Computed values

orthorhombic SnGe₄Si(010) surface [Imm2], H-capped slab of thickness 8.2 Å by HSE06 => EA 3.24 eV